Calculated properties

Q: What does optB86b-vdW give for SnSSe(Se-Sn-S)/SnSe₂, halfway between AbC AcB and AbC BaC, SnSSe on top and its atoms listed from the bottom (site order bottom to top, uppercase = anion, coherently strained layers) (remark: not checked against measurements)?
A: The electrostatic potential step Δφ across the slab (vacuum above minus below) is -329.6 mV.